According to RPBE//rev-vdW-DF2, the splitting of CHCHCHCC* into CHCHCC* and CH* on the Al₃Ta(110) surface with aluminum as the outermost layer has an activation barrier from the adsorbed reactant of 1.79 eV.
According to rev-vdW-DF2, *SiIOH → *SiOH + *I on t-MoSi₂(112) (tetragonal phase, Si-terminated) (remark: this method missed its lab check) has an activation barrier from the adsorbed reactant of 0.09 eV.